Simulation summary

Crystal  Space group  System  Theory  Remark  Result
AlAs (F-43m) with C on 6.25% of the As sites (1.4×10²¹ cm⁻³)  -  periodic array of neutral dopants, at the undoped r2SCAN lattice, no spin-orbit coupling  HSE06 on r²SCAN geometries  not checked against measurements  Fermi-surface band velocity as a fraction of the undoped band's, corrected for folding by the dopant superlattice 1; unfolded spectral weight at the Fermi wave vector k<sub>F</sub> 87 %; proportion of the band's wavefunction weight on C sites at E = E<sub>F</sub> 1.4 %; contribution of the replaced host atom to the band at the Fermi surface before doping 5.1 %
alpha-Al<sub>2</sub>O<sub>3</sub>  R-3c  chromium substituting for aluminum, charge +2, spin 1/2, about C1 symmetry, nucleus: Al with 6 O at 1.84 to 1.95 Å, 3.3 Å from the atom with the most spin  PBEsol on HSE06 geometries  the isotropic part lacks core polarization  isotropic ²⁷Al HFCC 10.2 MHz; ²⁷Al dipolar hyperfine coupling b (A<sub>∥</sub> = a<sub>iso</sub> + 2b) 1.42 MHz
clean Si<sub>0.25</sub>Ge<sub>0.75</sub>(001) with the 2×1 reconstruction  -  band of the antisymmetric P-H stretch of PH2 bonded to Si (one mode per cell) at the reacting site after the step PH3(g) → PH2* + H* (at the two atoms of one dimer (bare Si and bare Si)), 2.5 nm² surface cell  r²SCAN+rVV10  not checked against measurements; the product may have lower forms  infrared band strength per cell for out-of-plane polarisation 2.5 km/mol
gaseous MoOBr3  -  name: tribromooxomolybdenum  binary-encounter-Bethe (BEB) theory on G0W0 levels//ωB97X-D3(BJ)  not checked against measurements  peak electron-impact total ionization cross section (TICS) 18.4 Å²; electron impact energy at maximum σ<sub>ion</sub> 67 eV